Simulation summary

[r²SCAN] amorphous Ga-Zn-O with Ga:Zn = 1:1, Ga atom (bonded to 5 O; to 4 O without the defect; 3.74 Å from the defect) at an O vacancy (charge +2; the missing O was bonded to 2 Ga and 1 Zn; nearest metals Zn at 2.0 Å, Ga at 2.2 Å, Ga at 2.9 Å, Zn at 3.3 Å and Ga at 3.5 Å) (remark: such values missed their lab check; a learned potential made the glass): C_Q (e²qQ/h) of ⁷¹Ga = -17.9 MHz, asymmetry parameter of the nuclear quadrupole interaction = 0.69
[HSE06 on r2SCAN geometries] amorphous In-Ga oxide (In:Ga = 1:2), Ga atom (bonded to 4 O; 3.32 Å from the defect) at interstitial H (charge +1; as a hydroxyl; nearest metals Ga at 2.3 Å, In at 2.7 Å, Ga at 3.1 Å, In at 3.3 Å and Ga at 3.3 Å) (remark: such values missed their lab check; a learned potential made the glass): C_Q (e²qQ/h) of ⁷¹Ga = 20.3 MHz